According to DFT-HSE06, defect complex of an oxygen vacancy and an added fluorine atom near the a-Al2O3/a-InGaZn4O7 heterointerface (a-Al2O3 side of interface 1, d = 1.9 Å) (remark: one site in one model; a lower structure may be missing; not checked against measurements) has a binding energy (positive if bound) relative to interstitial F 3.7 Å into the amorphous Al2O3 (Fermi level at the VBM of amorphous InGaZn4O7) of 0.89 eV, a binding energy (positive if bound) relative to interstitial F 3.7 Å into the amorphous Al2O3 (Fermi level at mid-gap of amorphous InGaZn4O7) of 1.47 eV and a binding energy (positive if bound) relative to interstitial F 3.7 Å into the amorphous Al2O3 (Fermi level at the CBM of amorphous InGaZn4O7) of 1.47 eV.